First-principles data

hybrid DFT (HSE06) gives alpha-Ti3AlC2 (relaxed using the r2SCAN functional) a (ρ₀λ)_a, constant mean free path of 14.9 ×10⁻¹⁶ Ω m², a (ρ₀λ)_c, constant mean free path of 65.2 ×10⁻¹⁶ Ω m² and a ρλ product (constant mean free path, from the direction-averaged conductivity) of 20.1 ×10⁻¹⁶ Ω m².
DFT-PBEsol gives Pt3O4 (platinum oxide) [Pm-3n] (relaxed using the r2SCAN functional) a ρ₀λ product (constant mean free path approximation) of 16.8 ×10⁻¹⁶ Ω m².
LAK gives intermetallic YNiGa2 [Cmcm] (r²SCAN meta-GGA geometry, axes labelled b, c, a from longest to shortest) a (ρ₀λ)_a, constant mean free path of 12.0 ×10⁻¹⁶ Ω m², a resistivity–mean free path product for transport along b, constant-λ approximation of 21.3 ×10⁻¹⁶ Ω m², a (ρ₀λ)_c, constant mean free path of 25.0 ×10⁻¹⁶ Ω m² and a ρλ product (constant mean free path, from the direction-averaged conductivity) of 17.6 ×10⁻¹⁶ Ω m².
LAK gives SrNiSn3 [I4mm] (r2SCAN structure) a (ρ₀λ)_a, constant mean free path of 18.7 ×10⁻¹⁶ Ω m², a (ρ₀λ)_c, constant mean free path of 23.8 ×10⁻¹⁶ Ω m² and a ρλ product (constant mean free path, from the direction-averaged conductivity) of 20.1 ×10⁻¹⁶ Ω m².
LAK gives BaCdGe (barium cadmium germanide) [P63/mmc] (relaxed using the r2SCAN functional) (remark: its Fermi surface is small, so slight doping could change this greatly) a (ρ₀λ)_a, constant mean free path of 213 ×10⁻¹⁶ Ω m², a (ρ₀λ)_c, constant mean free path of 524 ×10⁻¹⁶ Ω m² and a ρλ product (constant mean free path, from the direction-averaged conductivity) of 265 ×10⁻¹⁶ Ω m².
DFT-PBEsol predicts that intermetallic La3Ir2 [R-3] (relaxed using the r2SCAN functional) (remark: the structure isn't fully relaxed) has a (ρ₀λ)_a, constant mean free path of 28.6 ×10⁻¹⁶ Ω m², a (ρ₀λ)_c, constant mean free path of 31.6 ×10⁻¹⁶ Ω m² and a ρλ product (constant mean free path, from the direction-averaged conductivity) of 29.6 ×10⁻¹⁶ Ω m².
DFT-PBEsol predicts that CaPtGe [Pnma] (r2SCAN structure, axes b < a < c) has a (ρ₀λ)_a, constant mean free path of 23.8 ×10⁻¹⁶ Ω m², a resistivity–mean free path product for transport along b, constant-λ approximation of 14.0 ×10⁻¹⁶ Ω m², a (ρ₀λ)_c, constant mean free path of 17.0 ×10⁻¹⁶ Ω m² and a ρλ product (constant mean free path, from the direction-averaged conductivity) of 17.4 ×10⁻¹⁶ Ω m².
TASK predicts that Mo3B2 (molybdenum boride) [P4/mbm] (remark: not checked against measurements) has a (ρ₀λ)_a, constant mean free path of 8.14 ×10⁻¹⁶ Ω m², a (ρ₀λ)_c, constant mean free path of 10.5 ×10⁻¹⁶ Ω m² and an orientation-averaged ρ₀λ figure of merit in the constant-mean-free-path approximation of 8.80 ×10⁻¹⁶ Ω m².